Computed values

Within r²SCAN, an N dangling bond (backed by two Si) with Se in place of the N near the interface of nitrided SiO2 on Si0.75Ge0.25(110) strained to Si (0.2 Å into the Si0.75Ge0.25 from interface 2) (remark: one site in one model; the defect moves or rebonds away from this site; not checked against measurements) is found to have a passivation reaction energy (negative if exothermic) exchanging atoms with trigonal Se and N2 molecules (Fermi level at mid-gap of Si0.75Ge0.25) of 0.92 eV.